Computed values

GLLB-SC predicts that monoclinic Cd6S2Se3Te (space group #6) (-1.6% uniaxial strain along [001]) has a direction-averaged hole mass mh (harmonic mean) of 0.312 m_e.